Ti at a (11-21)[1-100] STGB in hcp Ru, dopant on Ru site, 1.19 dopant atoms/nm² by r²SCAN + Landauer transport (remark: this method missed its lab check on pure metals' clean boundaries; may not be converged) => ΔRA relative to the clean boundary 0.062 fΩ m², AR 0.458 fΩ m², R̄ 41.8 %, conductance per area from the Landauer formula 0.9116 ×10¹⁵ S/m²
Mn at the symmetric Σ11 (113)[1-10] tilt GB in face-centered cubic Cu, dopant on Cu site, 4.72 dopant atoms/nm² by r²SCAN + Landauer transport (remark: this method missed its lab check on pure metals' clean boundaries; what a magnetic solute adds depends strongly on the functional; may not be converged) => ΔRA relative to the clean boundary 0.144 fΩ m², AR 0.209 fΩ m², R̄ 19.2 %, conductance per area from the Landauer formula 0.9170 ×10¹⁵ S/m²
interstitial oxygen at the asymmetric Σ27 grain boundary (1 -4 1)/(-11 -4 5) in body-centred cubic molybdenum (35.4° misorientation), rank 8 among 87 sites, lowest MLIP energy first, solute density 0.79 nm⁻² by LAK + Landauer transport (remark: the same calculation in r2SCAN missed its lab check on pure metals' clean boundaries) => ΔRA relative to the clean boundary 0.037 fΩ m², AR 1.03 fΩ m², mean electron reflection probability for incidence from the (1 -4 1) grain 55.3 %, mean electron reflection probability for incidence from the (-11 -4 5) grain 54.4 %, conductance per area from the Landauer formula 0.5307 ×10¹⁵ S/m²